Formula	Space group	Theory	Spin magnetic moment μS on the osmium atom [μ_B]
CsOs2O6	No. 227	HSE06 hybrid DFT	1.05